DFT results

| Formula | Symmetry | System | Theory | Surface energy γ [J/m²] |
|---|---|---|---|---|
| Ti2Ga5 | P4/mbm | (210) surface | DFT (r2SCAN) | 1.41 |
| ordered In0.5Ga0.5Bi(110) | I-42d | - | DFT (r2SCAN) | 0.36 |
| Ta2Si(013) | Fddd | - | DFT (r2SCAN) | 2.72 |
| GaAlO3(01-15) | R32 | - | DFT (r2SCAN) | 1.89 |
| LiTaWO6(02-21) | R3 | - | r2SCAN+rVV10 | 1.25 |
| AlSbI6(20-1) | P21/m | - | r2SCAN+rVV10 | 0.08 |
| MoMn8Ni9Al18(010) | C2/m | - | DFT (r2SCAN) | 1.79 |
| Ba11Sr4CdO16(100) | I4/mmm | - | DFT (r2SCAN) | 0.41 |
| Ag2HfBr6 | R-3 | (02-21) surface | r2SCAN+D4 | 0.22 |
| Ag2MgGeO4 | I-4 | (112) surface | DFT (r2SCAN) | 0.89 |
| Pd13Ge2(131) | P-1 | - | RPBE | 1.08 |
| AgCu2AsSe4 | I-42m | (101) surface | r2SCAN+rVV10 | 0.47 |